Calculated properties

When Ge (germanium) (Fd-3m, #227) (in biaxial tension in (100), equal strains in the plane, free along its normal) is calculated with r2SCAN meta-GGA, the Ge–Ge bond length (most elongated bond, biaxial strain ε = 0%) is 2.460 Å, the Ge–Ge bond length (most elongated bond, biaxial strain ε = 0.8%) is 2.469 Å, the Ge–Ge bond length (most elongated bond, biaxial strain ε = 2%) is 2.482 Å, the Ge–Ge bond length (most elongated bond, biaxial strain ε = 4%) is 2.504 Å, the Ge–Ge bond length (most elongated bond, biaxial strain ε = 6%) is 2.526 Å and the Ge–Ge bond length (most elongated bond, biaxial strain ε = 8%) is 2.548 Å.